Computed values

When an O vacancy with added S near the interface of amorphous La2O3 on amorphous SiO2 (0.5 Å into the amorphous La2O3 from interface 1) is calculated with HISS (remark: one site in one model; includes a wider rearrangement of the stack; its depth differs with its charge; not checked against measurements), the sulfur binding energy (positive when bound, relative to the free atom) for E$_{F}$ at the bottom of the conduction band of amorphous La$_{2}$O$_{3}$ is 6.55 eV. We ran HSE06 hybrid DFT on an Os$_{\mathrm{Ti}}$ center in rutile (TiO$_{2}$) (net magnetization 2 μB (q = 0), 1 μB (q = -1)) (remark: depends on the cell's size; such energies were too low in their lab check) and found that its E$_{opt}$ (vertical), electron photoionization to the conduction band from charge -1 is 1.33 eV. When solid Cu2(C10H21N2)2 (C10H21N2 has SMILES CCC(C)N=C(C)[N-]C(C)CC) (disordered molecular crystal modeled as ordered, space group C2/c, 2 formula units in the primitive cell) is calculated with rev-vdW-DF2 (remark: this method missed its lab check on differences between like compounds; melting and decomposition are ignored; this method overstates metal-organics' vapor pressures, on average over tenfold; the crystal's structure is less sure, from a coarse mesh; a very soft mode may overstate the entropy and pressure; this functional's sublimation energies depend on the pseudopotentials), the base-10 logarithm of the vapor pressure in Pa at 125 °C is 0.0. When a W$_{\mathrm{i}}$ center in GaAl$_{3}$P$_{4}$ (space group P-43m, cubic) (atomically ordered alloy) is calculated with DD-RSH-CAM (remark: a lower state may be missing; this method missed its lab check on levels), the zero-phonon energy for hole capture at a centre of charge 0 is 1.38 eV, the relaxation energy E$_{rel}$ (hole capture, initial charge 0) is 0.15 eV, the average phonon energy ⟨ħω⟩ for hole trapping at a defect of charge 0 is 45 meV, the lower-bound Huang-Rhys factor for capture of a hole by the defect with charge 0 is 3.3, the classical hole capture barrier from the configuration coordinate diagram (initial charge 0) is 2.51 eV and the vertical emission energy for radiative hole capture by the 0 state is 1.23 eV. We ran LDA + Kubo-Greenwood on PBEsol geometries on a random distribution of As on the W sublattice of W (space group Im-3m, cubic) (N$_{defects}$/N$_{sites}$ = 3.0/100, static ions, directional average) (remark: spin-orbit coupling, which is left out, would probably raise it) and found that its ρ$_{0}$ is 29.3 μΩ cm and its specific residual resistivity of the defects ρ$_{0}$/c is 9.8 μΩ cm per % of sites. We ran RPBE on interphase-boundary diffusion of Th along coincidence-matched Ir(111)/Al-terminated α-Al$_{2}$O$_{3}$(0001) (3:1 surface unit cells, twist angle 30°, in-plane strain in Al$_{2}$O$_{3}$ of -1.1% and -1.1%) (remark: the same calculation in r2SCAN missed its lab check; an idealized interface; the cell's two interfaces act on each other across the thin layer) and found that its migration energy of the Th–vacancy pair on Ir sites along [-101] is 2.72 eV and its migration energy of the Th–vacancy pair on Ir sites along [1-21] is 2.72 eV. When an O atom (bonded to C and Ti) of intact adsorbed Ti(OMe)4 on Ir(111)-(2×2) with 0.25 ML of O in fcc sites (at a coverage of 0.98/nm²) is calculated with r2SCAN on r2SCAN+rVV10 geometries (remark: a bond of the surface opens), the ground-state q$_{Bader}$(O) is -1.14 e, the Bader charge of O with the core hole (hole charge included) is -0.69 e and the number of electrons gained by the adsorbate on core-hole formation from Bader analysis, which overestimates the charge transfer is 0.61. When the reaction Sn-O + H2O → Sn-OH + H-O of one molecule with one Sn-O bond in glassy SnO$_{2}$ (scission of one 1.97 Å bond chosen for its low-energy product, with 5 O around the attacked tin and 2 Sn subtending 142° at the leaving oxygen) is calculated with r2SCAN on r2SCAN+rVV10 geometries (remark: the same calculation in r2SCAN+rVV10 missed its lab check on reaction energies; a learned potential made the glass; other bonds change too; the search is unsure in glasses with a metal; the attacked bond doesn't fully break), the E(product) − E(empty glass) − E(free molecule) is -1.38 eV. When O$_{3}$* → O$_{2}$* + O* on Ru(10-15) precovered with 2.2 tmm nm⁻² (1.35 nm² cell, tmm: trimethylenemethane) is calculated with harmonic transition-state theory on rev-vdW-DF2 (remark: this method missed its lab check on clean surfaces' barriers; an adsorbed state may be short-lived; it may split as it lands; the layer has a lower arrangement that the search missed; the layer rearranges into a higher form than its reference, and a lower one may exist; the search may have missed a lower arrangement of the layer; the barrier may be far too high, as the top wasn't joined to the reactant; no saddle, as the path falls straight to the products; further bonds break past the saddle), the log10 of the forward rate coefficient in s⁻¹ at 200 °C is 6.1, the log10 of the forward rate coefficient in s⁻¹ at 300 °C is 7.3 and the log10 of the forward rate coefficient in s⁻¹ at 400 °C is 8.1. When an additional Ar atom in a-Ti$_{37}$Al$_{27}$C$_{36}$ (in one cell, at the most stable site, with nearby atoms Al 2.72, Ti 2.78, Ti 2.90, C 2.94, Al 3.07, C 3.08, C 3.08, Ti 3.22, Ti 3.55 Å away, without zero-point energy) is calculated with RPBE on rescaled r2SCAN geometries (remark: not checked against measurements; a site's energy may be too low, if the glass itself settled; a most stable site has a host atom moved to another place, and a lower one may have been missed; a learned potential made the glass), the minimum solution energy per Ar atom, referenced to gaseous Ar is 4.22 eV. When a 4-layer stack of GaS in AbbA CaaC AccA CbbC stacking (sites lettered from the bottom, anions in capitals) is calculated with DFT-LDA (remark: not checked against measurements; the LDA lacks long-range dispersion), the binding energy per interface between layers is 8.46 meV Å⁻². We ran HISS on Si dangling bond with two Si and one O back bonds near the Si(001)/HfO$_{2}$ interface (0.4 Å into the Si from interface 1, the upper (001) face of Si against HfO2, total charge 0, reaction: Si• + HF → Si-F + H) (remark: one path at one site in one model; an end point may not be fully relaxed; not checked against measurements) and found that its reaction energy referenced to isolated reactants, with the products fully separated is -0.27 eV. We ran r2SCAN+rVV10 on rescaled rev-vdW-DF2 geometries on N-terminated ε-TaN(10-11) with subsurface interstitial F (adsorbate density 4.8 F nm⁻² (4/cell), lowest-energy position of the weakest-bound atom for depths from 2.15 to 4.3 Å, remaining adsorbates on the surface) (remark: the same calculation in rev-vdW-DF2 missed its lab check on pure metals) and found that its energy relative to the F adatom is 3.24 eV. We ran rev-vdW-DF2//r2SCAN+rVV10 on the etch step *GaCl + HCl(g) → *GaCl-Cl + H (on 1 N), where Cl is shared with Ga and Ga (HCl splitting its H-Cl bond) on GaN(0001) with Cl at three quarters of a monolayer relative to the top Ga layer (initial bond lengths at one Ga site: Ga–N 1.94, 1.95, 1.97 Å, Ga–Cl 2.17 Å, cell area 1.05 nm²) (remark: not checked against measurements; a higher saddle may lie on the way; a lower path may exist; the polar slab has an unscreened field; the saddle covers only a later part of the step; the saddle covers only part of the step) and found that its reverse barrier is 0.98 eV. When gaseous Ru(tmm)Cl2(CO)2 (tmm: trimethylenemethane) is calculated with ωB97X-D3(BJ) (remark: a species has a lower, rearranged form), the μ is 3.94 D. We ran r2SCAN meta-GGA on interstitial Se in zinc-blende ZnSe (space group F-43m) (charge 0) (remark: such values missed their lab check, which had only other elements) and found that its initial-state ΔE$_{B}$(Se 3d) w.r.t. perfect crystal (avg. of 2 atoms at r = 4.2 Å from defect center, higher-valued of 2 site types at this r) is 0.11 eV, its initial-state Zn 2p BE shift vs. the perfect crystal (avg. of 2 atoms, 4.6 Å from defect center) is -0.01 eV and its initial-state Zn 2p BE shift vs. the perfect crystal (avg. of 2 atoms, 4.7 Å from defect center) is -0.01 eV. We ran RPBE on r2SCAN+rVV10 geometries on a shorted capacitor of polar (Pca21) Hf0.5Zr0.5O2 (001) between Ti-ended TiN(111) electrodes (8 cation planes thick, ordered alloy, rock-salt TiN strained to fit the film, abrupt single-domain model, polarization counted from cubic fluorite, with Ta in place of all the outermost cations and 1/2 O added for each outermost cation at its top interface) (remark: not checked against measurements; such voltages were far off in lab checks, mostly with the wrong sign) and found that its built-in voltage V$_{bi}$ (top minus bottom electron barrier, D = 0) is 0.58 V. We ran RPBE-D3//r2SCAN+rVV10 on SiH2(NHtBu)2 adsorbed on bare MgO(100) (associative (non-dissociative) adsorption at 0.71 nm⁻²) (remark: not checked against measurements) and found that its binding energy to the surface (negative if bound) is -1.93 eV. We ran HSE06 hybrid DFT on O_i near the a-HfO$_{2}$/a-Al$_{2}$O$_{3}$ interface (4.4 Å from interface 2 in a-HfO$_{2}$, coordinated by 1 Hf and 2 O in the +2 charge state and by 3 Hf in the -2 charge state) (remark: one site in one model; the glass itself may hold the carrier; this method missed its lab check; includes rebonding) and found that its E − E$_{V}$ of amorphous HfO$_{2}$ for the vertical +1 → 0 transition is 2.58 eV, its E$_{rel}$ (q: +1 → 0, after the vertical transition) is 1.86 eV and its mass-weighted structural difference between the equilibrium geometries in charge states +1 and 0 is 12.8 amu^½ Å. We ran r2SCAN meta-GGA on vacancy-mediated K diffusion in Ni$_{2}$Al$_{3}$ (space group P-3m1, trigonal) (substitutional on the Ni site, paired with V_Ni) (remark: not checked against measurements; the host rearranges differently round the pair and the lone vacancy; in the lowest pair an atom of Al has filled the Ni vacancy and left its own site empty) and found that its solute–vacancy binding energy (positive = attractive) is 2.85 eV. When SiMeCl3 adsorbed on bare monoclinic ZrO2(-111) (coverage 0.75 per nm², reacted: split into SiCH3Cl2 (on O and Zr) and Cl (on Zr), 1 Si-Cl bond opened) is calculated with RPBE-D3//r2SCAN+rVV10 (remark: not checked against measurements; other products may be lower), the E$_{ads}$ for reactive adsorption from the gas phase (negative if exothermic) is -2.17 eV. We ran r2SCAN on PBEsol geometries on F atoms randomly occupying interstitial sites in Al$_{3}$Sc (space group Pm-3m, cubic) (concentration of 2.9 per 100 host sites) (remark: the interstitials may not be on their most stable site) and found that its N(E$_{F}$) is 0.31 states/(eV atom). We ran DLPNO-CCSD(T)/CBS//B3LYP-D4 plus ωB97M-V/SMD solvation on Si–H bond cleavage in SiH(OH)$_{2}$-H by HF in aqueous solution (1 M etchant, 3 more waters treated explicitly, associative channel, distinct from the lowest-lying path found) (remark: this method missed its lab check; a structure keeps a stray imaginary mode) and found that its overall free-energy barrier ΔG‡ (25 °C, largest climb from the reactants or any earlier minimum) is 80.0 kJ/mol. When the band of the Si-H stretch of SiH bonded to three Si (2 modes per cell) beside the reacting site before the step AsH3(g) → AsH2* + H* (at two bonded surface atoms (bare Ge and bare Ge)) on otherwise H-covered Si(110) (1.3 nm² cell) is calculated with DFT (PBEsol) (remark: not checked against measurements), the integrated IR absorption intensity per cell, polarised along the surface normal is 18 km/mol.